dissociation of adsorbed CH3CHO into adsorbed CH3CO and an adsorbed H atom on Si-terminated IrSi(011) (axes b < a < c) was studied in harmonic transition-state theory on RPBE//rev-vdW-DF2, where its log₁₀ of the forward rate constant kf (s⁻¹) at 200 °C equals 7.8, its log₁₀ of the forward rate constant kf (s⁻¹) at 300 °C equals 8.7, its log₁₀ of the forward rate constant kf (s⁻¹) at 400 °C equals 9.4, its log10 of the reverse rate constant in s⁻¹ at 300 °C, per site at unit coverages equals 6.5 and its log₁₀ of the surface reaction probability per collision from the gas phase at 300 °C equals -3.2. the reaction Ru(acac)(CO)* → Ru(acac)* + CO* on Ru(10-15) (acac: acetylacetonate) was studied in harmonic transition-state theory on optB88-vdW//rev-vdW-DF2 (remark: the same calculation in rev-vdW-DF2 missed its lab check on barriers), where its log₁₀ of the forward rate constant kf (s⁻¹) at 200 °C equals 11.5, its log₁₀ of the forward rate constant kf (s⁻¹) at 300 °C equals 11.7, its log₁₀ of the forward rate constant kf (s⁻¹) at 400 °C equals 11.9 and its log10 of the reverse rate constant in s⁻¹ at 300 °C, per site at unit coverages equals 11.9. CH3* → CH2* + H* on Cu(111) was studied in harmonic transition-state theory on rev-vdW-DF2 (remark: this method missed its lab check on barriers), where its log₁₀ of the forward rate constant kf (s⁻¹) at 200 °C equals -0.8, its log₁₀ of the forward rate constant kf (s⁻¹) at 300 °C equals 1.5, its log₁₀ of the forward rate constant kf (s⁻¹) at 400 °C equals 3.2 and its log10 of the reverse rate constant in s⁻¹ at 300 °C, per site at unit coverages equals 7.4. *SiIN(CH3)2 → *N(CH3)2 + *SiI on the Si-terminated (10-12) facet of NbSi2 was studied in harmonic transition-state theory on r2SCAN+rVV10//rev-vdW-DF2 (remark: the same calculation in rev-vdW-DF2 missed its lab check on barriers), where its log₁₀ of the forward rate constant kf (s⁻¹) at 200 °C equals 9.6, its log₁₀ of the forward rate constant kf (s⁻¹) at 300 °C equals 10.2 and its log₁₀ of the forward rate constant kf (s⁻¹) at 400 °C equals 10.7.